Compound  System  Theory  Remark  Result
β-Si3N4(0001) slab with surface densities of 6.0 nm⁻² for Cl and 6.0 nm⁻² for NH  reaction Cl* + SiMe3(NMe2) → NMe2* + SiMe3Cl (SiMe3(NMe2) = (dimethylamino)trimethylsilane), supercell area 1.50 nm², p_gas = 10 Pa  transition-state theory on rev-vdW-DF2//r2SCAN+rVV10  this method missed its lab check on sticking probabilities; the saddle covers only part of the step  kB T² d ln k/dT for the reaction from the adsorbed state at 250 °C 3.57 eV; log k (base 10, k in s⁻¹) for the surface reaction from the adsorbed state at 250 °C -26.5; lg(k_rev/s⁻¹), T = 250 °C -26.0; log10 of the reaction probability per surface collision at 250 °C -40.2
amorphous Al2O3 with 7.2 OH per nm²  reaction [C6H6N]* + MoCp2H2 → H* + [C6H6N]MoH(C5H5)2 (MoCp2H2 = bis(cyclopentadienyl)dihydridomolybdenum) at a full inhibitor layer of aniline (bound by aniline + OH* → C6H6N* + H2O; 4.5 per nm²), less one molecule per cell,, 1.11 nm² cell, gas at 10 Pa  transition-state theory on optB88-vdW//r2SCAN+rVV10  not checked against measurements; from a constrained structure, not a true saddle; one patch of a glass that a learned potential made; the slab has a lower form; with estimated vibrations  kB T² d ln k/dT for the reaction from the adsorbed state at 250 °C 2.77 eV; log k (base 10, k in s⁻¹) for the surface reaction from the adsorbed state at 250 °C -14.4; log10 of the reaction probability per surface collision at 250 °C -24.5
methylated amorphous SiO2 (a model of SiOCH), with 2.8 Si-CH3 and 1.4 OH per nm²  reaction O-H* + Ru(EtCp)2 → O-Ru(EtCp)* + EtCpH (Ru(EtCp)2 = bis(ethylcyclopentadienyl)ruthenium) at a full inhibitor layer of tris(dimethylamino)(methyl)silane (bound by SiMe(NMe2)3 + H* → SiC5H15N2* + C2H7N; 0.7 per nm²), 1.45 nm² cell, gas at 10 Pa  transition-state theory on r2SCAN+rVV10  not checked against measurements; one patch of a glass that a learned potential made; the slab may have a lower form; with estimated vibrations  kB T² d ln k/dT for the reaction from the adsorbed state at 250 °C 2.33 eV; log10 A (s⁻¹), reaction from the adsorbed state, 250 °C 13.2; log k (base 10, k in s⁻¹) for the surface reaction from the adsorbed state at 250 °C -9.3; lg(k_rev/s⁻¹), T = 250 °C 7.8; Arrhenius activation energy for desorption of the gaseous product at 250 °C 1.39 eV; log10 A (s⁻¹) for desorption of the gaseous product at 250 °C 19.2
bare W(110) slab  reaction [C2H3O2]* + AlMe3 → Me* + [C2H3O2]AlMe2* (AlMe3 = trimethylaluminium) at a full inhibitor layer of acetic acid (bound by AcOH → C2H3O2* + ½ H2; 7.4 per nm²), supercell area 1.48 nm², p_gas = 10 Pa  transition-state theory on r2SCAN+rVV10  not checked against measurements; from a constrained structure, not a true saddle; the top may be a constrained point on the way into the layer; with estimated vibrations  kB T² d ln k/dT for the reaction from the adsorbed state at 250 °C 2.77 eV; log10 A (s⁻¹), reaction from the adsorbed state, 250 °C 15.5; log k (base 10, k in s⁻¹) for the surface reaction from the adsorbed state at 250 °C -11.2; lg(k_rev/s⁻¹), T = 250 °C 6.0; log10 of the forward rate per site in s⁻¹ at 250 °C, ignoring the reverse reaction -13.5
bare Ru(0001) slab  reaction C2H3O2* + H2O → AcOH + OH* at a full inhibitor layer of acetic acid (bound by AcOH → C2H3O2* + ½ H2; 7.6 per nm²), supercell area 1.57 nm², p_gas = 10 Pa  transition-state theory on optB88-vdW//r2SCAN+rVV10  r2SCAN+rVV10 missed its lab check on layers' densities and losses; includes a rearrangement of the surface  kB T² d ln k/dT for the reaction from the adsorbed state at 250 °C 1.11 eV; log k (base 10, k in s⁻¹) for the surface reaction from the adsorbed state at 250 °C 3.0
amorphous HfO2 with 6.7 OH per nm²  reaction [C2H5O]* + HfI4 → I* + [C2H5O]HfI3 at a full inhibitor layer of ethanol (bound by EtOH + OH* → C2H5O* + H2O; 5.9 per nm²), less one molecule per cell,, 1.19 nm² cell, gas at 10 Pa  transition-state theory on HSE06-D3(BJ)//r2SCAN+rVV10  not checked against measurements; a lower path may exist; from a constrained structure, not a true saddle; one patch of a glass that a learned potential made; the top may be a constrained point on the way into the layer; with estimated vibrations  kB T² d ln k/dT for the reaction from the adsorbed state at 250 °C 0.59 eV; log k (base 10, k in s⁻¹) for the surface reaction from the adsorbed state at 250 °C 6.3; log10 of the reaction probability per surface collision at 250 °C -1.3
bare Mo(110) slab  reaction MoOCl4 → MoOCl3* + Cl* at a full inhibitor layer of acetylacetone (enol) (bound by Hacac → C5H7O2* + ½ H2; 3.3 per nm²), supercell area 1.54 nm², p_gas = 10 Pa  transition-state theory on r2SCAN+rVV10  not checked against measurements; an unconfirmed saddle; each molecule is taken to wait as the bound ion; the adsorbed precursor is ionized, so this holds only at about one per cell; with estimated vibrations  kB T² d ln k/dT for the reaction from the adsorbed state at 400 °C 1.12 eV; log10 A (s⁻¹), reaction from the adsorbed state, 400 °C 12.2; log k (base 10, k in s⁻¹) for the surface reaction from the adsorbed state at 400 °C 3.8; log10 of the forward rate per site in s⁻¹ at 400 °C, ignoring the reverse reaction 3.7
pristine (100) surface of TiN  reaction Ru(EtCp)2 → C14H17Ru* + H* (by C-H scission, on the surface's metal atoms; Ru(EtCp)2 = bis(ethylcyclopentadienyl)ruthenium) at a full inhibitor layer of hexamethyldisilazane (bound by SiMe3(NHSiMe3) → Si2C6H18N* + ½ H2; 1.7 per nm²), less one molecule per cell,, supercell area 1.78 nm², p_gas = 10 Pa  transition-state theory on rev-vdW-DF2//r2SCAN+rVV10  not checked against measurements; from a constrained structure, not a true saddle; with estimated vibrations  kB T² d ln k/dT for the reaction from the adsorbed state at 250 °C 0.93 eV; log k (base 10, k in s⁻¹) for the surface reaction from the adsorbed state at 250 °C 4.6; log10 of the reaction probability per surface collision at 250 °C -3.9
amorphous Si2N2O with 1.7 NH2, 3.4 OH and 3.4 NH per nm²  reaction Ru(tmm)(CO)3 → Ru(tmm)(CO)2* + CO (Ru(tmm)(CO)3 = tricarbonyl(trimethylenemethane)ruthenium), 1.18 nm² cell, gas at 10 Pa  transition-state theory on rev-vdW-DF2//r2SCAN+rVV10  this method missed its lab check on sticking probabilities; its edge-sharing tetrahedra may be unusually reactive; one patch of a glass that a learned potential made; the slab has a lower form; with estimated vibrations  kB T² d ln k/dT for the reaction from the adsorbed state at 250 °C 1.65 eV; log k (base 10, k in s⁻¹) for the surface reaction from the adsorbed state at 250 °C -2.5; lg(k_rev/s⁻¹), T = 250 °C 9.4; log10 of the reaction probability per surface collision at 250 °C -14.7
Si(110):H with one Si–H bond per top-layer atom  reaction Si-H* + SiMe3(NMe2) → Si-SiMe3* + HNMe2 (SiMe3(NMe2) = (dimethylamino)trimethylsilane), supercell area 1.25 nm², p_gas = 10 Pa  transition-state theory on optB88-vdW//r2SCAN+rVV10  r2SCAN+rVV10 missed its lab check on sticking probabilities; a higher saddle may lie on the way; the saddle covers only part of the step  kB T² d ln k/dT for the reaction from the adsorbed state at 250 °C 1.80 eV; log k (base 10, k in s⁻¹) for the surface reaction from the adsorbed state at 250 °C -7.3; lg(k_rev/s⁻¹), T = 250 °C -1.9; log10 of the reaction probability per surface collision at 250 °C -19.3
bare Pt(111) slab  reaction MoO2Cl2 → MoO2Cl* + Cl* at a full inhibitor layer of 3-hexyne (bound by hexyne → C6H9* + ½ H2; 3.0 per nm²), less one molecule per cell,, supercell area 1.67 nm², p_gas = 10 Pa  transition-state theory on r2SCAN+rVV10  not checked against measurements; from a constrained structure, not a true saddle; with estimated vibrations  kB T² d ln k/dT for the reaction from the adsorbed state at 400 °C 0.22 eV; log10 A (s⁻¹), reaction from the adsorbed state, 400 °C 13.2; log k (base 10, k in s⁻¹) for the surface reaction from the adsorbed state at 400 °C 11.6; lg(k_rev/s⁻¹), T = 400 °C 11.1; log10 of the forward rate per site in s⁻¹ at 400 °C, ignoring the reverse reaction 4.2
NH2/NH3-terminated AlN(0001), with NH2 on 3/4 and NH3 on 1/4 of the topmost Al atoms  reaction Ru(tmm)(CO)3 → Ru(tmm)(CO)2* + CO (Ru(tmm)(CO)3 = tricarbonyl(trimethylenemethane)ruthenium), supercell area 1.00 nm², p_gas = 10 Pa  transition-state theory on rev-vdW-DF2//r2SCAN+rVV10  this method missed its lab check on sticking probabilities; the polar slab has an unscreened field; the saddle may be that of another motion  kB T² d ln k/dT for the reaction from the adsorbed state at 250 °C 1.74 eV; log k (base 10, k in s⁻¹) for the surface reaction from the adsorbed state at 250 °C -3.5; lg(k_rev/s⁻¹), T = 250 °C 5.8; log10 of the reaction probability per surface collision at 250 °C -17.3
bare Cu(111) slab  reaction Hf(OtBu)4 → C16H35HfO4* + H* (by C-H scission; Hf(OtBu)4 = tetrakis(tert-butoxo)hafnium) at a full inhibitor layer of aniline (bound by aniline → C6H6N* + ½ H2; 5.4 per nm²), less one molecule per cell,, supercell area 1.48 nm², p_gas = 10 Pa  transition-state theory on r2SCAN+rVV10  not checked against measurements; with estimated vibrations  kB T² d ln k/dT for the reaction from the adsorbed state at 250 °C 2.77 eV; log10 A (s⁻¹), reaction from the adsorbed state, 250 °C 11.6; log k (base 10, k in s⁻¹) for the surface reaction from the adsorbed state at 250 °C -15.1; lg(k_rev/s⁻¹), T = 250 °C 8.5; log10 of the reaction probability per surface collision at 250 °C -29.0
a-Ta2O5 with an OH site density of 4.7 sites/nm²  reaction O-H* + Ru(EtCp)2 → O-Ru(EtCp)* + EtCpH (Ru(EtCp)2 = bis(ethylcyclopentadienyl)ruthenium) at a full inhibitor layer of trimethoxy(propyl)silane (bound by Si(nPr)(OMe)3 + H* → SiC5H13O2* + CH4O; 1.6 per nm²), supercell area 1.27 nm², p_gas = 10 Pa  transition-state theory on HSE06-D3(BJ)//r2SCAN+rVV10  not checked against measurements; an unconfirmed saddle; one patch of a glass that a learned potential made; the slab has a lower form; with estimated vibrations  kB T² d ln k/dT for the reaction from the adsorbed state at 250 °C 1.98 eV; log k (base 10, k in s⁻¹) for the surface reaction from the adsorbed state at 250 °C -6.2; log10 of the reaction probability per surface collision at 250 °C -16.1